r²SCAN run on TaCu₅ (#123) finished: cell volume per atom = 12.6 Å3/atom
HSE run on Ti₂SiAsTe₂, nanosheet finished: density of electronic states g(E) within roughly 0.4 eV on either side of the Fermi level = 0.255 states/eV per atom